Q: What does DFT (r2SCAN) give for the (-131) surface of Nd2Mn3Sb4S12 (space group P-1) (ending in S over NdSb) (remark: 4f levels left out)?
A: The computed band gap energy at the crystal face is 1.21 eV.

Task: estimate the r2SCAN+rVV10 result for a (0001) slab of SrCa₂Bi₂ (space group P-3m1) (outermost layer Ca, subsurface Bi).
Answer: computed band gap energy at the crystal face 1.25 eV

Task: estimate the r2SCAN+rVV10 result for a (001) slab of RuOF₂ (space group Immm) (outermost layer F, subsurface RuO).
Answer: computed band gap energy at the crystal face 0.76 eV

Task: estimate the DFT (r2SCAN) result for a (11-20) slab of TeO₃ (space group R-3c) (outermost layer 2 O, subsurface O).
Answer: computed band gap energy at the crystal face 0.62 eV

Q: What does DFT (r2SCAN) give for the (11-20) surface of rhombohedral LaGaO3 (space group R-3c) (ending in 2 O over O)?
A: The computed band gap energy at the crystal face is 3.33 eV.

Q: What does DFT (r2SCAN) give for a (100) slab of Al₂HfO₅ (space group Cmcm) (outermost layer Al₂HfO₅, subsurface Al₂HfO₅)?
A: The computed band gap energy at the crystal face is 4.00 eV.

Task: estimate the r2SCAN+U result for a (001) slab of Mg₂VO₄ (space group I4₁/amd) (outermost layer a half-occupied layer of Mg₂O₄, subsurface V and Mg₂O₄).
Answer: computed band gap energy at the crystal face 0.34 eV

Task: estimate the DFT (r2SCAN) result for the (01-15) surface of LaInPO (space group R-3m) (ending in O over In).
Answer: computed band gap energy at the crystal face 1.54 eV

Q: What does DFT (r2SCAN) give for a (210) slab of ordered In₀.₂₅Al₀.₇₅As (space group P-43m) (outermost layer a half-occupied layer of InAl, subsurface As)?
A: The computed band gap energy at the crystal face is 1.15 eV.

Task: estimate the DFT (r2SCAN) result for a (010) slab of SrCaTi₂O₆ (space group Pmc2₁) (outermost layer 2 O, subsurface O).
Answer: computed band gap energy at the crystal face 2.76 eV

Task: estimate the r2SCAN+rVV10 result for the (11-24) surface of KZnSb (space group P63/mmc) (ending in KZnSb over KZnSb).
Answer: computed band gap energy at the crystal face 1.08 eV

Task: estimate the r2SCAN+rVV10 result for a (10-1) slab of Na₃HoCl₆ (space group P2₁/c) (outermost layer Cl, subsurface Cl) (remark: 4f levels left out).
Answer: computed band gap energy at the crystal face 5.57 eV

Task: estimate the DFT (r2SCAN) result for a (010) slab of ordered Mg₀.₅Zn₀.₅O (space group Pna2₁) (outermost layer MgZnO₂, subsurface MgZnO₂, pattern: 1 of 2 that end so).
Answer: computed band gap energy at the crystal face 2.54 eV

Q: What does DFT (r2SCAN) give for a (001) slab of AgSiTeO₆ (space group C2/c) (outermost layer a half-occupied layer of Ag, subsurface 3 O)?
A: The computed band gap energy at the crystal face is 0.20 eV.

Task: estimate the r2SCAN+rVV10 result for a (100) slab of As₂S₅ (space group Fdd2) (outermost layer AsS, subsurface S).
Answer: computed band gap energy at the crystal face 2.29 eV

Q: What does r2SCAN+U give for a (10-10) slab of hexagonal perovskite Ba₃Cr₂WO₉ (outermost layer 2 O, subsurface Ba₂Cr₂O₂)?
A: The computed band gap energy at the crystal face is 1.80 eV.

Q: What does DFT (r2SCAN) give for a (110) slab of LiWSbO₆ (space group Pbcn) (outermost layer LiO, subsurface O)?
A: The computed band gap energy at the crystal face is 2.82 eV.

Q: What does r2SCAN+rVV10 give for the (010) surface of SbN2F5 (space group Immm) (ending in 2 F over N)?
A: The computed band gap energy at the crystal face is 5.16 eV.

Task: estimate the DFT (r2SCAN) result for the (001) surface of H-LaBO3 (space group P21/m) (ending in 2 O over La).
Answer: computed band gap energy at the crystal face 4.48 eV

Task: estimate the DFT (r2SCAN) result for the (01-12) surface of PdGeF6 (space group R-3) (ending in F over 2 F).
Answer: computed band gap energy at the crystal face 1.72 eV

Q: What does r2SCAN+rVV10 give for a (010) slab of C₉H₇NaO₇ (space group P-1) (outermost layer H, subsurface O)?
A: The computed band gap energy at the crystal face is 3.20 eV.

Task: estimate the DFT (r2SCAN) result for the (012) surface of Lu3CuO6 (space group P-1) (ending in O over O and LuO).
Answer: computed band gap energy at the crystal face 0.23 eV

Q: What does DFT (r2SCAN) give for the (10-10) surface of CuH (space group P63mc) (ending in CuH over CuH)?
A: The computed band gap energy at the crystal face is 0.56 eV.

Task: estimate the DFT (r2SCAN) result for a (31-1) slab of monoclinic Ba₂BiSbO₆ (outermost layer O, subsurface O and O).
Answer: computed band gap energy at the crystal face 2.28 eV

Q: What does DFT (r2SCAN) give for a (0001) slab of La₂CF₂ (space group P-3m1) (outermost layer F, subsurface La)?
A: The computed band gap energy at the crystal face is 1.04 eV.

Q: What does r2SCAN+U give for a (1-11) slab of AgMoF₆ (space group P-1) (outermost layer F, subsurface 2 F)?
A: The computed band gap energy at the crystal face is 1.13 eV.

Task: estimate the r2SCAN+U result for the (01-1) surface of BaV2(P2O7)2 (space group P-1) (ending in O (out of VO) over V (out of VO) and O).
Answer: computed band gap energy at the crystal face 1.57 eV

Task: estimate the r2SCAN+U result for a (11-2) slab of CaCrF₅ (space group C2/c) (outermost layer F, subsurface F, F and Ca₂Cr₂F₄).
Answer: computed band gap energy at the crystal face 1.84 eV

Q: What does DFT (r2SCAN) give for the (001) surface of Gd2TiO5 (space group Pnma) (ending in O over Gd)?
A: The computed band gap energy at the crystal face is 3.07 eV.

Q: What does r2SCAN+rVV10 give for a (010) slab of Bi(HSeO₃)(SeO₃) (space group Cmc2₁) (outermost layer O, subsurface H)?
A: The computed band gap energy at the crystal face is 3.64 eV.

Task: estimate the DFT (r2SCAN) result for the (001) surface of LuRu3O9 (space group P21/m) (ending in half a plane of Ru over O).
Answer: computed band gap energy at the crystal face 0.17 eV

Q: What does DFT (r2SCAN) give for a (001) slab of Mg₄(CN₂)N₂ (space group Pnma) (outermost layer Mg, subsurface N)?
A: The computed band gap energy at the crystal face is 0.96 eV.